Within r2SCAN+rVV10, cubic Ru2HfSi (Fm-3m) is found to have a volume per atom of 14 Å3/atom.